compound	space group	case	functional	net magnetization [μB per atom]
Sc-Pt-Co compound ScPtCo2	P4/mmm, No. 123	10 GPa	mBEEF	0.69
Co3CuAl2	P4mm	+3% biaxial strain in the (001) plane	DFT (PBEsol)	0.42
WIrTiAl	F-43m	-	LDA (VWN)	0.00
Co4Ti3Al	Im-3m	on the lattice of Co4Ti3Fe	r2SCAN meta-GGA	0.36